DFT results

A neutral N vacancy in H2HgNCl [Pmma] (40-atom cell, from the pure elements) was studied in r2SCAN+D3(BJ) (remark: doubtful: it includes the strain energy of another functional's geometry), where its E_f equals 3.1 eV.